## Na5O4Tl [Pbca, orthorhombic]
r2SCAN shifted to the HSE06 gap results
calculated offset of the absorption onset above the band gap: 0.01 eV
threshold energy for direct absorption of 10 per micrometer: 2.98 eV
direct absorption coefficient at 589 nm: 0.00 per μm
ideal solar cell efficiency for a 0.5 μm thick absorber with direct absorption only: 11.2 %

## IrMoNbPt [Pmmm, orthorhombic]
r2SCAN meta-GGA results
total DOS at the Fermi energy calculated with SOC: 0.48 per eV per atom

## Co13Ga3 [Amm2]
r2SCAN meta-GGA results
enthalpy of formation: -0.02 eV atom⁻¹

## C14H14O7Zn [P21, monoclinic]
r2SCAN+rVV10 results
electron effective mass along b: 3.2 mₑ
conduction-band effective mass along a: 4.2 mₑ